First-principles data

1. trigonal BaThCuZnSi2 in P3m1, no. 156, temperature: 1200: PET-OMat, by classical dynamics mean αL (300–1200 K) from uMLIP molecular dynamics 14.5 10⁻⁶/K
2. orthorhombic Zr3O3N2 in Cmcm, no. 63, temperature: 1200: PET-MAD, by classical dynamics mean αL (300–1200 K) from uMLIP molecular dynamics 6.5 10⁻⁶/K
3. orthorhombic Ni2RhSi6 in Immm, no. 71, temperature: 1200: PET-MAD, by classical dynamics mean αL (300–1200 K) from uMLIP molecular dynamics 13.2 10⁻⁶/K